DFT results

Q: What does HSE03 give for LuInO3 (space group Pnma)?
A: The theoretical minimum direct band gap is 3.724 eV.

Task: estimate the PBE0@PBE result for ordered SnS1.5Se0.5 (space group P3m1).
Answer: theoretical minimum direct band gap 2.429 eV

Q: What does PBE0@PBE give for ordered MoS1.5Se0.5 (space group P3m1) (biaxial ε∥ = +1.5%, (0001) plane)?
A: The theoretical minimum direct band gap is 2.431 eV.

Q: What does GW (G0W0@PBE) give for calcium phosphide (space group P-3m1) (-1% [11-20] uniaxial strain)?
A: The theoretical minimum direct band gap is 2.593 eV.